First-principles data

Task: estimate the r²SCAN+rVV10 shifted to the HSE06 gap result for C10H20O2Si (P-1).
Answer: direct absorption edge (α = 1 μm⁻¹) 6.93 eV, theoretical onset–gap separation (E_onset − E_gap) 0.18 eV, direct absorption edge (α = 10 μm⁻¹) 8.49 eV, optical absorption coefficient for vertical transitions at a wavelength of 589 nm 0.00 per μm and ideal solar cell efficiency for a 0.5 μm thick absorber with direct absorption only 0.0 %

Task: estimate the r2SCAN result for Ce2UNpN4 (P2/m).
Answer: average volume per atom 15.6 Å^3/atom

Q: What does r2SCAN give for Sc2(CN2)3 (R-3c)?
A: The nitrogen electric field gradient (Vzz) is 1.50 ×10²¹ V/m², the asymmetry parameter of the electric field gradient at N is 0.65, the size of the N NMR quadrupolar coupling CQ is 0.743 MHz and the highest ν_NQR(N) is 0.678 MHz.

Task: estimate the r2SCAN result for HfSnSb (P4/nmm).
Answer: volume-normalised absorption cross-section of a small spherical particle in water over 400–700 nm 9.3 μm²/μm³ and volume-normalised absorption cross-section of a small spherical particle in water over 700–1350 nm 6.3 μm²/μm³

Task: estimate the r2SCAN result for Ce6Pd12In5 (P6_3/mcm).
Answer: orbital-resolved DOS at EF for Ce 5d (eV⁻¹ per Ce atom) 0.68, orbital-resolved DOS at EF for Ce 4f (eV⁻¹ per Ce atom) 1.18, orbital-resolved DOS at EF for Pd 4d (eV⁻¹ per Pd atom) 0.17, orbital-resolved DOS at EF for In 5s (eV⁻¹ per In atom) 0.036 and orbital-resolved DOS at EF for In 5p (eV⁻¹ per In atom) 0.63

Task: estimate the r2SCAN result for Ru2Rh3Pt (Cmcm).
Answer: optical dielectric constant (real part, 633 nm) -33 and imaginary part of the dielectric function at 633 nm 34

Task: estimate the r2SCAN result for Hf3NiRh2Ga2Al (Amm2).
Answer: reflectivity for light of wavelength 450 nm 54 %, reflectivity for light of wavelength 550 nm 50 %, reflectivity for light of wavelength 633 nm 51 % and reflectivity for light of wavelength 650 nm 51 %

Q: What does r2SCAN give for YMg2Pt3 (P4/mmm)?
A: The yttrium electric field gradient (Vzz) is 2.27 ×10²¹ V/m², the asymmetry parameter of the electric field gradient at Y is 0.00, the magnesium electric field gradient (Vzz) is 0.53 ×10²¹ V/m², the asymmetry parameter of the electric field gradient at Mg is 0.00, the size of the Mg NMR quadrupolar coupling CQ is 2.57 MHz and the highest ν_NQR(Mg) is 0.771 MHz.

Q: What does r2SCAN give for Pt2AlSi (P4mm)?
A: The optical dielectric constant (real part, 633 nm) is 4.7 and the imaginary part of the dielectric function at 633 nm is 13.

Q: What does r2SCAN give for Mg2Rh4Ga3 (C2/m)?
A: The absorptive part of the interband relative permittivity at 0.5 eV is 34, the absorptive part of the interband relative permittivity at 0.75 eV is 24, the absorptive part of the interband relative permittivity at 1 eV is 23, the absorptive part of the interband relative permittivity at 1.25 eV is 21, the absorptive part of the interband relative permittivity at 1.5 eV is 21 and the absorptive part of the interband relative permittivity at 2 eV is 19.

Task: estimate the r²SCAN shifted to the HSE06 gap result for Sr2CuO2Se (P4/mmm).
Answer: refractive index perpendicular to the c axis at 589 nm 2.81 and refractive index along the c axis at 589 nm 2.28

Task: estimate the r2SCAN result for LaIr2P2 (I4/mmm).
Answer: formation enthalpy -1.08 eV per atom

Task: estimate the r2SCAN result for CaCePt2As2 (P-3m1).
Answer: number of electrons in occupied 5d states per Ce atom 2.0, cerium 5d band centre (filled states only, Fermi level at zero) -3.02 eV, number of electrons in occupied 4f states per Ce atom 1.2, cerium 4f band centre (filled states only, Fermi level at zero) -0.36 eV, number of electrons in occupied 5d states per Pt atom 9.1 and platinum 5d band centre (filled states only, Fermi level at zero) -3.33 eV

Q: What does r2SCAN give for Zr12AgZn3 (P4/mmm)?
A: The second-order elastic constant C11 is 141 GPa, the second-order elastic constant C12 is 75.2 GPa, the second-order elastic constant C13 is 75.8 GPa, the second-order elastic constant C33 is 142 GPa, the second-order elastic constant C44 is 45.4 GPa and the second-order elastic constant C66 is 50.4 GPa.

Q: What does r²SCAN+rVV10 give for BaYAuTe2Se (Cmcm)?
A: The number of electrons in occupied 5p states per Ba atom is 6.0, the Ba 5p-band center vs. VBM (occupied states) is -13.56 eV, the number of electrons in occupied 4d states per Y atom is 1.9, the number of electrons in occupied 5d states per Au atom is 9.7, the Au 5d-band center vs. VBM (occupied states) is -4.13 eV and the number of electrons in occupied 5s states per Te atom is 1.8.

Q: What does r²SCAN+U give for Na2NiMnO4 (P2/m)?
A: The nickel electric field gradient (Vzz) is 4.78 ×10²¹ V/m², the asymmetry parameter of the electric field gradient at Ni is 0.08, the size of the Ni NMR quadrupolar coupling CQ is 18.7 MHz, the highest ν_NQR(Ni) is 9.37 MHz, the manganese electric field gradient (Vzz) is -6.08 ×10²¹ V/m² and the asymmetry parameter of the electric field gradient at Mn is 0.38.